* RbInS<sub>2</sub> (No. 140): MACE-MPA-0 (machine-learned potential) lowest optical phonon at the zone centre (negative if imaginary) 42.52 cm⁻¹
* Pt<sub>3</sub>Zn<sub>3</sub>SnSb (No. 25): PET-MAD-S 1.6 (machine-learned potential) (remark: doubtful: it relaxed to a cell whose proportions differ from the given one's by over 8%) lowest optical phonon at the zone centre (negative if imaginary) 28.14 cm⁻¹